DFT results

Tersoff (force field) gives diamond-cubic Ge a VRH shear modulus G of 58.05 GPa, a Hill-averaged Young's modulus of 138.7 GPa, a second-order elastic constant C11 of 138.5 GPa, a second-order elastic constant C12 of 44.42 GPa, a second-order elastic constant C44 of 66.82 GPa and a Poisson's ratio (Voigt–Reuss–Hill average) of 0.195. Experimentally, Ge (Fd-3m) has a shear modulus of 52 GPa (diamond cubic, 300 K, square root of c44(c11-c12)/2 from single-crystal constants), a Young's modulus of 131.6 GPa (isotropic aggregate from single-crystal elastic constants), a C11 of 128.9 GPa (single crystal, 298 K), a C12 of 48 GPa (cubic, single crystal, 298 K), a C44 of 67.1 GPa (single crystal, 298 K) and a Poisson's ratio of 0.27 (298 K).
PBE+SOC gives a 2D sheet of V₃ReS₈ a calculated electronic band gap of 0.18 eV.
PBE predicts that the (110) surface of tetragonal YAgIn [I4mm] (7.4 Å thick film) has a work function Φ of 3.46 eV.
PBEsol predicts that the (11-20) surface of PbCdTe2 [R-3m] (6.7 Å film) has a conduction band minimum below the vacuum level of 4.54 eV.
PBEsol predicts that the (010) surface of TiAl2 [Cmmm] (6.0 Å film) has an electronic DOS in a window of about ±0.2 eV centered on the Fermi energy of 0.425 states/eV per atom.
PW91 gives the (100) surface of orthorhombic Si₂CGe [Pmn2₁] (10.2 Å thick film) a conduction band minimum below the vacuum level of 4.59 eV.
HSE06 gives the (001) surface of rutile HfO2 [P42/mnm] (6.4 Å film) an ionization potential (IP) of 7.61 eV.
PBEsol gives a 2D sheet of GeTiO₃ a lattice parameter along the a axis of 4.988 Å and a separation of the outermost nuclei along the surface normal of 4.066 Å.
PBE gives B substituting for C (next to 6 Ta) in TaNbC2 [P-6m2] (1 in 16) a substitution energy of 0.40 eV.
SevenNet-0 (machine-learned potential) gives tetragonal LiVF₄ [I4₁/a] a mean atomic volume of 10.4 A^3/atom.
PBE+D3(BJ) predicts that a 2D sheet of monoclinic TaMoSe₄ [Cm] (number of layers: 2) has an energy of cleavage of 0.64 J/m^2.
PBE gives a carbon-for-nitrogen substitution (C_N) (next to 6 Hf) in rhombohedral Hf₃TiN₄ [R3̄m] (6.25% C substitution) an electronic DOS in a window of about ±0.4 eV centered on the Fermi energy of 0.326 states/eV per atom.